First-principles data

| formula | space group | system | theory | remark | result |
|---|---|---|---|---|---|
| CH₃C(CH₂)(CH₃)NH₂(a) → CH₃C(CH₂)CH₃(a) + NH₂(a) on the copper (111) surface | - | - | harmonic transition-state theory on rev-vdW-DF2 | this method missed its lab check on barriers | log10 k_fwd (s⁻¹) at 200 °C 3.3; log10 k_fwd (s⁻¹) at 300 °C 5.3; log10 k_fwd (s⁻¹) at 400 °C 6.7; log10 of the reverse reaction rate per site in s⁻¹ at unit coverages and 300 °C 3.9 |
| clean W(110) surface | - | inhibitor layer of butanoic acid (bound by nPrCOOH → C4H7O* + O* + ½ H2), surface cell area 1.48 nm², 0.7 molecules nm⁻² | r2SCAN+rVV10 | the first product reacted further | Φ 4.57 eV |
| gas-phase dissociative electron attachment e⁻ + MoCp2 → MoCp⁻ + Cp | - | - | ωB97M-V//ωB97X-D3(BJ) | not checked against measurements | thermochemical onset at 0 K 4.49 eV |
| the reaction SiCl3OC(CH3)(CHC(CH3)(O))* → acac* + SiCl3* on Si-terminated CoSi2(111) | - | acac: acetylacetonate | harmonic transition-state theory on RPBE//rev-vdW-DF2 | DFT didn't follow the whole path | log10 of the reverse reaction rate per site in s⁻¹ at unit coverages and 300 °C -9.3; log10 of the reaction probability per gas-surface collision at 300 °C -26.1 |
| gaseous P(NMe2)2⁻ | - | singlet, anion of: bis(dimethylamido)phosphorus | ωB97X-D3(BJ) | - | ZPE correction 4.452 eV |
| amorphous InGaZnO_x (In/Ga/Zn molar ratio 10/1/1) | - | O atom (bonded to 1 In and 2 Ga at 1.84 to 2.15 Å), sample 4, generated by quenching, no defect introduced | r²SCAN | such values missed their lab check; a learned potential made the glass | ¹⁷O quadrupole coupling constant (C_Q) 5.23 MHz; EFG asymmetry parameter η 0.47 |
| gas-phase dissociative ionization e⁻ + Zr(MeCp)2Me(OMe) → Zr(MeCp)Me(OMe)⁺ + MeCp + 2 e⁻ | - | - | ωB97M-V//ωB97X-D3(BJ) | not checked against measurements | thermochemical onset at 0 K 9.71 eV |
| substitutional chlorine on the oxygen site in an orthorhombic Hf₀.₅Zr₀.₅O₂ capacitor with TiN(111) top and bottom electrodes | - | N = 6.3×10¹³ cm⁻², 1.6 Å from the electrode's outermost plane at interface 1, site with 3 Ti and 1 Zr bonds | LAK | one site in one model; the defect moves or rebonds away from this site | Bader charge transfer from defect to electrode, in electrons gained by the electrode 0.50; Bader effective charge of the Cl atom (negative = electrons gained) -0.94 e |
| Hf(NMe2)4 adsorbed on fluorinated monoclinic ZrO2(-111), with 18.0 F per nm² | - | coverage 0.75 × 10¹⁴ cm⁻², molecular state | r2SCAN+rVV10 | not checked against measurements; the surface is metastable, as it has a lower form; a bond of the surface opens | adsorbate binding energy E_b (more negative = stronger binding) -2.54 eV |
| the reaction SiH2Cl2* → SiHCl2* + H* on Si-terminated Mo5Si3(110) | - | - | rev-vdW-DF2 | the barrier may be too low, as DFT didn't follow the whole path; it probably has a faster way to split | transition-state Si–H bond length for the bond being broken 1.81 Å; magnitude of the TS imaginary frequency with the slab atoms held fixed 51 cm⁻¹; net Bader charge of the adsorbate at the transition state -0.48 e; E_ZPE(TS) − E_ZPE(IS) -0.02 eV |
| amorphous InGaZnO4 of low density (4.75 g/cm³) | - | O atom (bonded to 2 In, 1 Ga and 1 Zn; 2.81 Å from the defect) at interstitial H (charge -1; as H on metal; nearest metals Ga at 1.6 Å, In at 2.9 Å, Zn at 2.9 Å, In at 3.1 Å and Zn at 3.1 Å) | r²SCAN | not checked against measurements; a learned potential made the glass; the structure isn't a minimum in HSE06; usually not the lowest form at this charge; includes a lasting rearrangement of the glass; without the cell's charged background, about 0.2 eV higher per unit of positive charge; with the core hole its sign may differ | initial-state O 1s core-level shift (CLS) from the mean O binding energy in the defect-free film 0.02 eV; O 1s binding energy shift without final-state effects, relative to the same atom in the absence of the defect -0.17 eV |
| gas-phase reaction InCl2(OMe) → InCl(OMe) + Cl | - | - | a collision-limit estimate on ωB97M-V//PBE0-D3(BJ) | not checked against measurements | upper-limit estimate of log10(k_∞ / s⁻¹) at T = 200 °C -23.6; upper-limit estimate of log10(k_∞ / s⁻¹) at T = 300 °C -16.6; upper-limit estimate of log10(k_∞ / s⁻¹) at T = 400 °C -11.6 |
| oxygen vacancy near the a-ZrO₂/a-Al₂O₃ interface | - | distance to interface 1 = 4.2 Å, in a-ZrO₂, Zr coordination number 3 | HISS | one site in one model; a nearby site is lower; a lower state of another sort isn't counted; a lower structure may be missing; the same calculation in HSE06 missed its lab check | effective U for charge state +1 0.11 eV |
| SiMe3Cl adsorbed on Si(111), with one H on each top Si atom | - | coverage 0.87 × 10¹⁴ cm⁻², molecular state | rev-vdW-DF2//r2SCAN+rVV10 | not checked against measurements | adsorbate binding energy E_b (more negative = stronger binding) -0.29 eV |
| the aqueous cleavage of the Si-Si bond of Si(SiH3)2(OH)-SiH3 (a cluster model of silicon) by HF with H3O⁺ | - | 3 further explicit waters, etchant at 1 mol/L, its parts already together, associative path | LC-ωPBE-D3(BJ)/SMD//B3LYP-D4 | this method missed its lab check | complexation free energy at 25 °C (reactant complex minus separated reactants) 25.5 kJ/mol; G(TS1) − ΣG(isolated reactants) at 25 °C (Si–F bond formation and 3 H transfers) 87.1 kJ/mol; free energy of the adduct intermediate relative to the isolated reactants at 25 °C 89.7 kJ/mol; relative Gibbs energy of TS2 at 25 °C (Si-Si bond cleavage and 2 H transfers, separated reactants = 0) 141.4 kJ/mol |
| amorphous InGaZnO_x (In/Ga/Zn molar ratio 3/2/1) | - | In atom (with a share of the trapped electrons; neighbours O at 2.10, 2.25, 2.33 and 2.40 Å; nearest metal In at 2.82 Å; 2.94 Å from the defect) at interstitial H (charge -1; as a hydroxyl; nearest metals In at 2.6 Å, In at 2.7 Å, In at 2.9 Å, In at 2.9 Å and Ga at 3.2 Å) | r²SCAN | such values missed their lab check, which had only other elements; a learned potential made the glass; it may ionize in a larger cell; metals trap two of the electrons, and in HSE06 such forms are almost never as stable as charge +1 | ¹¹⁵In NMR quadrupolar coupling parameter C_Q -288 MHz; EFG asymmetry parameter η 0.54 |
| beta-Si3N4 | P63/m | Hf on Si's site, in its lowest form at each charge | HSE | the supercell may bias an open shell's anisotropy; not checked against measurements | linear strain dependence of the formation energy under in-plane biaxial tension on (001), defect charge -1, Fermi level pinned at the valence band edge -269 meV/%; strain derivative of the defect formation energy for uniaxial stress along [100] (tensile strain positive), charge state -1, E_F at the VBM, minimum over defect orientations -167 meV/%; upper limit over orientations of the formation energy vs. tensile strain slope, uniaxial stress along [100], charge -1, Fermi energy at the valence band edge -25 meV/% |
| the gas-phase dissociative electron attachment e⁻ + MoF5(OH) → MoF5 + OH⁻ | - | - | PBE0-D3(BJ)//ωB97X-D3(BJ) | not checked against measurements | thermochemical onset at 0 K 1.15 eV |
| COH* on Si-terminated t-WSi₂(112) | - | - | rev-vdW-DF2 | - | closest C(ads)–Si(surf) contact 1.86 Å; closest C(ads)–W(surf) contact 2.31 Å; length of the C–O bond in the adsorbed state 1.39 Å; length of the O–H bond in the adsorbed state 0.98 Å |
| hcp Ru(0001) / 7.2 C atoms per nm² / CsCl-type RuAl(110) junction | - | ordered bottom → top, 15:8 lateral supercell, strained ≤2%, close-packed directions in parallel | GGA-PBEsol | the same calculation in r2SCAN missed its lab check; an idealized interface | separation energy per unit area at the weakest plane 4.21 J m⁻² |
| amorphous In-Ga-Zn oxide (In:Ga:Zn = 1:1:4) | - | Ga atom (bonded to 4 O; 3.04 Å from the defect) at interstitial H (charge -1; as a hydroxyl; nearest metals Zn at 2.5 Å, In at 2.5 Å, Zn at 2.6 Å, Zn at 2.6 Å and In at 2.7 Å) | HSE06 on r2SCAN geometries | such values missed their lab check; a learned potential made the glass; it may ionize in a larger cell; metals trap two of the electrons, and in HSE06 such forms are almost never as stable as charge +1; includes a lasting rearrangement of the glass | ⁷¹Ga C_Q 14.1 MHz |
| cyclo[C(CH₃)(NCH₃)N(CH₃)Si]* → SiC(CH₃)(NCH₃)₂* on Ru(101̄1) | - | - | harmonic transition-state theory on optB88-vdW//rev-vdW-DF2 | the same calculation in rev-vdW-DF2 missed its lab check on barriers; only an estimate, as no saddle converged; further bonds break past the saddle | log₁₀ of the backward rate constant k_b (s⁻¹) at 300 °C 2.4 |
| clean Mo(110) surface | - | reaction Hf(NMe2)4 → Hf(NMe2)3* + NMe2* (Hf(NMe2)4 = tetrakis(dimethylamido)hafnium) at a full inhibitor layer of 3-hexyne (bound by hexyne → C6H9* + ½ H2; 3.3 per nm²), 1.54 nm² supercell, gas pressure 10 Pa | transition-state theory on rev-vdW-DF2//r2SCAN+rVV10 | not checked against measurements; a structure isn't fully relaxed; from a constrained structure, not a true saddle; the final products' energy is unknown; with estimated vibrations | log10(net TOF / s⁻¹) at 150 °C, without competing reactions -40.9; log10(net TOF / s⁻¹) at 250 °C, without competing reactions -34.2; log10(net TOF / s⁻¹) at 350 °C, without competing reactions -29.7 |
| amorphous InGaZnO_x (In/Ga/Zn molar ratio 1/1/2) | - | In atom (bonded to 5 O; 2.73 Å from the defect) at interstitial H (charge +1; as a hydroxyl; nearest metals Ga at 2.5 Å, Zn at 2.6 Å, Zn at 2.6 Å, Ga at 2.7 Å and In at 2.7 Å) | r²SCAN | not checked against measurements; a learned potential made the glass; without the cell's charged background, about 0.2 eV higher per unit of positive charge; with the core hole its sign may differ | initial-state In 1s core-level shift (CLS) from the mean In binding energy in the defect-free film 0.02 eV; In 1s binding energy shift without final-state effects, relative to the same atom in the absence of the defect 0.31 eV |
| shorted BaTiO₃ FeCAP (P4mm phase, (001) orientation) with SrO-terminated SrRuO₃(001) on both sides | - | 13 cation planes thick, ending in TiO2, cubic perovskite SrRuO3 strained to fit the film, abrupt single-domain model, planes counted from the interface that the polarization points away from | r2SCAN+rVV10 | not checked against measurements | out-of-plane polar offset Δz(cation–anion) at cation plane 7 0.07 Å; out-of-plane polar offset Δz(cation–anion) at cation plane 8 0.05 Å; out-of-plane polar offset Δz(cation–anion) at cation plane 9 0.07 Å; out-of-plane polar offset Δz(cation–anion) at cation plane 10 0.05 Å; out-of-plane polar offset Δz(cation–anion) at cation plane 11 0.06 Å; out-of-plane polar offset Δz(cation–anion) at cation plane 12 0.06 Å |
| isolated neutral Cl–Cr atom pair | - | lowest electronic state found, relative to the separated-atom limit | scalar-relativistic Hartree-Fock | not checked against measurements | potential energy of interaction with the atoms 0.2 Å apart 7859.3 eV; potential energy of interaction with the atoms 0.25 Å apart 5015.1 eV; potential energy of interaction with the atoms 0.3 Å apart 3288.7 eV; potential energy of interaction with the atoms 0.35 Å apart 2244.3 eV; potential energy of interaction with the atoms 0.4 Å apart 1581.6 eV; potential energy of interaction with the atoms 0.45 Å apart 1144.5 eV |
| cubic In₃AlAs₄ | P4̄3m | substitutional Ti on the Al site, ordered alloy | r2SCAN+rVV10 with HSE06 band edges | such peaks were too low in GaN; this method missed its lab check on levels | luminescence band maximum for radiative capture of a hole by the defect with charge 0 0.68 eV |
| bare NiAl(110) surface | - | C atom (in a molecule with no bond to the surface; bonded to H, 2 C and Ru; one of 8 alike) of intact adsorbed Ru(EtCp)2, adsorbed at a surface density of 1.08 × 10¹⁴ per cm² | RPBE ΔSCF on r2SCAN+rVV10 geometries | its lab check passed, but had no case like this; the hole is probably overscreened in this small cell | E_B(C 1s) (E_F = 0, calibrated to one experimental line) 284.26 eV |
| carbon-depositing step CH₂C* → CH₂* + C* on mixed nitrogen/titanium-terminated TiN(100) | - | - | optB88-vdW//rev-vdW-DF2 | not checked against measurements | reaction energy for separately adsorbed reactants and products 1.85 eV |
| dissociative electron attachment to gas-phase Rh(CO)(PH₃) producing Rh(PH₃)⁻ and CO | - | - | B2GP-PLYP-D3(BJ)//ωB97X-D3(BJ) | not checked against measurements; a ground state's spin is unsure | thermochemical onset at 0 K 1.55 eV |
| amorphous HfO₂ with 6.7 OH per 100 Å² of surface | - | tetrakis(dimethylamido)hafnium adsorbed on a full inhibitor layer of butylphosphonic acid (bound by BuPO3H2 + OH* → PC4H10O3* + H2O; 3.3 per nm²), less one molecule per cell,, simulation cell cross-section 1.19 nm² | transition-state theory on r2SCAN+rVV10 | not checked against measurements; one patch of a glass that a learned potential made; with estimated vibrations | Arrhenius E_des for intact molecular desorption at 250 °C 1.02 eV; log10(ν_des / s⁻¹) for desorption of the intact molecule at 250 °C 19.1; base-10 logarithm of the rate constant for desorption of the intact molecule in s⁻¹ at 150 °C 6.9; base-10 logarithm of the rate constant for desorption of the intact molecule in s⁻¹ at 250 °C 9.3; base-10 logarithm of the rate constant for desorption of the intact molecule in s⁻¹ at 350 °C 10.8 |
| polar orthorhombic (Pca21) ZrO₂ with Mg on 3.12% of the cation sites and compensating vacancies on 1.56% of the O sites | - | biaxially strained (-2%) (001) film, single Zr₃₁MgO₆₃ SQS, coherent polarization reversal through the tetragonal structure | r2SCAN+rVV10 | - | average anion displacement during polarization switching, measured against the cations 0.570 Å; path-averaged dynamical charge of the anion -2.04 e |